DFT results

Ag8P (#139), (110) face, 12.1 Å film | r2SCAN | surface energy: 1.1 J m⁻²
Ag2BaS2SiTe2 (#5) | PBEsol | electron effective mass m*: 0.46 m0
TiPt4S4Se6 (P3m1) | r²SCAN+D3(BJ) | density of states within about 0.4 eV of the Fermi energy: 0.188 states/eV per atom
LiPbRhZr (#216), (110) face, 6.9 Å film | PBEsol | surface energy: 1.6 J m⁻²
CuInHfSe4 (Imma), Mn substituting for Cu, 1 in 4 | PBEsol0 (remark: doubtful: the moment doesn't fit the electron count, so bands are partly filled on this k-mesh) | theoretical largest Eg near the Fermi energy: 0.953 eV | theoretical energy separation between the highest filled and lowest empty states: 0.000 eV | net μ_spin per cell: 4.5 μB | maximum atom-resolved spin moment: 4.447 μB
La6Ru2Zn (C2/m), (010) surface, 5.2 Å film | HSE06 | work function: 2.6 eV
AsPSr2Zn (#36), (100) face, 6.3 Å film | HISS | ionisation energy: 4.0 eV
Ba5Bi2O2 (#12), (010) face, 8.3 Å film | PBEsol+D3 | ionisation energy: 1.6 eV
C5Ta2W3 (#38), neutral W monovacancy (V_W) (site 2 of 2), 30-atom cell | HSE06 | density of states within about 0.4 eV of the Fermi energy: 0.324 states/eV per atom
IrSiTa (#62), (001) face, 3.6 Å film | PBEsol | work function: 4.3 eV
Ag6CaY2 (#191), neutral Y monovacancy (V_Y), 27-atom cell, from the pure elements | r2SCAN | ΔEf: 2.4 eV
CoSi2Ti2 (#127), (100) face, 11.8 Å film | r2SCAN | density of states within about 0.2 eV of the Fermi energy: 0.483 states/eV per atom
Ag2Br4Hg (#82) | PET-OMat-S (machine-learned potential) | elastic stiffness coefficient c44: 6.45 GPa | highest Γ-point phonon frequency of the simulation cell: 143.9 cm-1 | Poisson's ratio (Voigt–Reuss–Hill average): 0.283 | isotropic aggregate VP: 1.780 km s⁻¹ | transverse acoustic velocity vT in polycrystalline form: 0.979 km s⁻¹ | Debye temperature from elastic constants: 99.91 K
Zr3RuFe2 (P4/mmm) | r2SCAN (remark: doubtful) | V/N: 17 Å³ per atom
Lu2SnCl2 (P-3m1), sheet, 1 layer | LDA | heat of formation: -1.5 eV atom⁻¹
BiInS3 (#62), (001) face, 6.5 Å film | r2SCAN | ionisation energy: 6.2 eV
GeZr (#62), (110) face, 6.8 Å film | PBEsol | surface energy: 1.7 J m⁻²
AgIn4La5 (#123), (110) face, 10.4 Å film | r²SCAN+SOC (remark: doubtful: it includes the strain energy of another functional's geometry) | surface energy: 0.8 J m⁻²
Al4Ir2NiPt (#99), (110) face, 10.4 Å film | r2SCAN | density of states within about 0.2 eV of the Fermi energy: 0.459 states/eV per atom
CmO (Fm-3m) | HSE06 (remark: not the ground state) | magnetic moment per atom: 3.4 Bohr magnetons per atom
CrW8 (#139), neutral Cr-on-W antisite (Cr_W) (14-fold site), 27-atom cell | HSE06 | density of states within about 0.4 eV of the Fermi energy: 0.388 states/eV per atom
YAu4 (C2/m) | r²SCAN+SOC | density of states within about 0.4 eV of the Fermi energy: 0.268 states/eV per atom
HNSr (#63), (010) face, 12.6 Å film | HISS | theoretical direct gap Eg,dir: 2.152 eV
Ti3MoIr2 (Cmmm) | PET-MAD-S 1.6 (machine-learned potential) | heat of formation: -0.8 eV atom⁻¹